crystal; space group; case; method; remark; hole effective mass (harmonic mean over directions) [m_e]
K2SeBr6; Fm-3m, no. 225; +2.25% (001) biaxial strain; GGA-PBEsol; doubtful; 0.955
Li2BiNbO6; R-3, no. 148; fixed Li2TaNbO6 cell; PW91; -; 2.032
HfSnO4; Pmma, no. 51; -; r²SCAN; -; 4.022
Na2TaNbO6; P4/mmm, no. 123; strained +1.12% in shear between [001] and [100]; GGA-PBE; doubtful; 1.637
Hf2ZrTiO8; P-4m2; at 6 GPa; GGA-PBE; doubtful: the differences between the cells may be largely numerical noise or rounding; 1.187
ordered In0.25Ga0.75S; P3m1, no. 156; -; PBE+D3(BJ); -; 0.353
Ba2TiSnO6; P4/mmm, no. 123; +2% biaxial strain parallel to (110), zero out-of-plane strain; GGA-PBEsol; doubtful; 1.156
Ga4Te2SeS; Pm; -; LDA; -; 0.794